Calculations on Ni dopant at the fcc-Cu Σ7(111) twist GB (solute at its minimum-energy site, area per solute 1.16 nm²) with r2SCAN yield a r$_{min}$(Ni–Cu) measured from the solute of 2.51 Å, a Bader charge of the Ni solute of -0.08 e and a volume of the Voronoi polyhedron around the Ni solute of 11.2 Å3.